We ran PBE on monoclinic ordered Sn0.75Ge0.25O2 (#12) (-1.5% uniaxial strain parallel to [100]) and found that its mh* (harmonic average over directions) is 1.911 m_0, its energy difference ΔE with respect to the unstrained lattice is 1.104 meV/atom and its uniaxial tensile stress (negative in compression) is -1.806 GPa.
When trigonal molybdenum zirconium chromium nitride MoZrCrN3 (#156) (lattice parameters set to HfZrCrN3 values) is calculated with PBE, the electronic DOS in a window of about ±0.4 eV centered on the Fermi energy is 0.477 states/eV per atom and the maximum atom-resolved spin moment is 2.225 μ_B.
We ran GFN1-xTB (tight binding) on cubic V4CN3 (#221) and found that its volume per atom is 8.4 Å³/atom.
We ran PBEsol on wolframite-type ScTaO4 (under biaxial strain of -0.8% in the (100) plane) and found that its maximum distance from O to its first-shell neighbors is 2.160 angstrom and its lattice strain Δd/d0 of the (100) planes is 0.869 %.